formula & space group & functional & result \\
\hline
Tl3ZrF7 & R3m & DFT-r2SCAN & mean net atomic charge of Tl from Bader analysis 0.88 e; mean net atomic charge of Zr from Bader analysis 2.87 e; mean net atomic charge of F from Bader analysis -0.79 e \\
BaMnCr2O8 & P-3m1 & r2SCAN+U & mean net atomic charge of Ba from Bader analysis 1.70 e; mean net atomic charge of Mn from Bader analysis 1.71 e; mean net atomic charge of Cr from Bader analysis 2.20 e; mean net atomic charge of O from Bader analysis -0.97 e \\
Cu13P2 & P-1 & DFT-r2SCAN & mean net atomic charge of Cu from Bader analysis 0.09 e; mean net atomic charge of P from Bader analysis -0.59 e \\
LiAg2Cl4 & Imma & DFT-r2SCAN & mean net atomic charge of Li from Bader analysis 0.92 e; mean net atomic charge of Ag from Bader analysis 0.74 e; mean net atomic charge of Cl from Bader analysis -0.60 e \\
C10H9I3N2 & P-1 & r2SCAN+rVV10 & mean net atomic charge of C from Bader analysis 0.20 e; mean net atomic charge of H from Bader analysis 0.16 e; mean net atomic charge of N from Bader analysis -1.37 e; mean net atomic charge of I from Bader analysis -0.25 e \\
LaBN & Cmcm & DFT-r2SCAN & mean net atomic charge of La from Bader analysis 1.73 e; mean net atomic charge of B from Bader analysis 0.33 e; mean net atomic charge of N from Bader analysis -2.06 e \\
NaAgHg2Cl6 & C2/c & r2SCAN+rVV10 & mean net atomic charge of Na from Bader analysis 0.89 e; mean net atomic charge of Ag from Bader analysis 0.65 e; mean net atomic charge of Hg from Bader analysis 0.92 e; mean net atomic charge of Cl from Bader analysis -0.56 e \\
Cs3Rb2KI6 & C2/m & r2SCAN+rVV10 & mean net atomic charge of Cs from Bader analysis 0.81 e; mean net atomic charge of Rb from Bader analysis 0.82 e; mean net atomic charge of K from Bader analysis 0.84 e; mean net atomic charge of I from Bader analysis -0.82 e \\
Mn4SnO8 & C2/m & r2SCAN+U & mean net atomic charge of Mn from Bader analysis 1.81 e; mean net atomic charge of Sn from Bader analysis 2.54 e; mean net atomic charge of O from Bader analysis -1.22 e \\
type-I clathrate NaBa3Si23 & - & DFT-r2SCAN & mean net atomic charge of Na from Bader analysis 0.82 e; mean net atomic charge of Ba from Bader analysis 1.28 e; mean net atomic charge of Si from Bader analysis -0.20 e \\
Y3RhSn3 & C2/m & DFT-r2SCAN & mean net atomic charge of Y from Bader analysis 1.60 e; mean net atomic charge of Rh from Bader analysis -1.43 e; mean net atomic charge of Sn from Bader analysis -1.12 e \\
CaCu6Ga2 & P4/mmm & DFT-r2SCAN & mean net atomic charge of Ca from Bader analysis 1.40 e; mean net atomic charge of Cu from Bader analysis -0.13 e; mean net atomic charge of Ga from Bader analysis -0.30 e \\
Ni2RhZnC & P4/mmm & DFT-r2SCAN & mean net atomic charge of Ni from Bader analysis 0.28 e; mean net atomic charge of Rh from Bader analysis -0.06 e; mean net atomic charge of Zn from Bader analysis 0.44 e; mean net atomic charge of C from Bader analysis -0.95 e \\
Cs2Ag2BaCl6 & C2/m & r2SCAN+rVV10 & mean net atomic charge of Cs from Bader analysis 0.88 e; mean net atomic charge of Ag from Bader analysis 0.55 e; mean net atomic charge of Ba from Bader analysis 1.60 e; mean net atomic charge of Cl from Bader analysis -0.74 e \\
MnFe6Co & R-3m & DFT-r2SCAN & mean net atomic charge of Mn from Bader analysis 0.32 e; mean net atomic charge of Fe from Bader analysis -0.01 e; mean net atomic charge of Co from Bader analysis -0.28 e \\
TiNb6Pt & Amm2 & DFT-r2SCAN & mean net atomic charge of Ti from Bader analysis 1.09 e; mean net atomic charge of Nb from Bader analysis 0.15 e; mean net atomic charge of Pt from Bader analysis -2.02 e \\
CaWF5 & P21/c & r2SCAN+U & mean net atomic charge of Ca from Bader analysis 1.71 e; mean net atomic charge of W from Bader analysis 2.23 e; mean net atomic charge of F from Bader analysis -0.79 e \\
La2Pd2Al & C2/c & DFT-r2SCAN & mean net atomic charge of La from Bader analysis 1.32 e; mean net atomic charge of Pd from Bader analysis -1.46 e; mean net atomic charge of Al from Bader analysis 0.29 e \\
Zr5Cd3 & P4/mmm & DFT-r2SCAN & mean net atomic charge of Zr from Bader analysis 0.59 e; mean net atomic charge of Cd from Bader analysis -0.90 e \\
Cs2Np2(PO4)F7 & P21/c & r2SCAN+U & mean net atomic charge of Cs from Bader analysis 0.93 e; mean net atomic charge of Np from Bader analysis 2.83 e; mean net atomic charge of P from Bader analysis 3.88 e; mean net atomic charge of O from Bader analysis -1.51 e; mean net atomic charge of F from Bader analysis -0.76 e \\
Zr3Al2 & P4/mbm & DFT-r2SCAN & mean net atomic charge of Zr from Bader analysis 0.85 e; mean net atomic charge of Al from Bader analysis -1.28 e \\
HfCo4Ni & F-43m & DFT-r2SCAN & mean net atomic charge of Hf from Bader analysis 1.62 e; mean net atomic charge of Co from Bader analysis -0.34 e; mean net atomic charge of Ni from Bader analysis -0.25 e \\
ZrTiAl & P63/mmc & DFT-r2SCAN & mean net atomic charge of Zr from Bader analysis 0.71 e; mean net atomic charge of Ti from Bader analysis 0.63 e; mean net atomic charge of Al from Bader analysis -1.34 e \\
Ca3Pd2Ge2 & Pbcm & DFT-r2SCAN & mean net atomic charge of Ca from Bader analysis 1.36 e; mean net atomic charge of Pd from Bader analysis -1.02 e; mean net atomic charge of Ge from Bader analysis -1.03 e \\
SrCa2AuN & P4/mmm & DFT-r2SCAN & mean net atomic charge of Sr from Bader analysis 1.33 e; mean net atomic charge of Ca from Bader analysis 1.35 e; mean net atomic charge of Au from Bader analysis -1.98 e; mean net atomic charge of N from Bader analysis -2.05 e \\
Li4HfIrO6 & C2 & DFT-r2SCAN & mean net atomic charge of Li from Bader analysis 0.90 e; mean net atomic charge of Hf from Bader analysis 2.62 e; mean net atomic charge of Ir from Bader analysis 1.61 e; mean net atomic charge of O from Bader analysis -1.31 e \\
PdGaAl & F-43m & DFT-r2SCAN & mean net atomic charge of Pd from Bader analysis -2.05 e; mean net atomic charge of Ga from Bader analysis 0.31 e; mean net atomic charge of Al from Bader analysis 1.75 e \\
CaMgAg4 & P6/mmm & DFT-r2SCAN & mean net atomic charge of Ca from Bader analysis 1.42 e; mean net atomic charge of Mg from Bader analysis 1.50 e; mean net atomic charge of Ag from Bader analysis -0.73 e \\
KGaS2 & C2/c & DFT-r2SCAN & mean net atomic charge of K from Bader analysis 0.84 e; mean net atomic charge of Ga from Bader analysis 1.31 e; mean net atomic charge of S from Bader analysis -1.08 e \\
Tm3Cu4Sn4 & C2/m & DFT-r2SCAN & mean net atomic charge of Tm from Bader analysis 1.56 e; mean net atomic charge of Cu from Bader analysis -0.38 e; mean net atomic charge of Sn from Bader analysis -0.78 e \\
C12H24CdN10O10 & P-1 & r2SCAN+rVV10 & mean net atomic charge of Cd from Bader analysis 1.44 e; mean net atomic charge of C from Bader analysis 0.91 e; mean net atomic charge of O from Bader analysis -1.25 e; mean net atomic charge of N from Bader analysis -0.84 e; mean net atomic charge of H from Bader analysis 0.36 e \\
C3H6N4O5 & P21/c & r2SCAN+rVV10 & mean net atomic charge of C from Bader analysis 0.77 e; mean net atomic charge of H from Bader analysis 0.13 e; mean net atomic charge of O from Bader analysis -0.61 e; mean net atomic charge of N from Bader analysis -0.01 e \\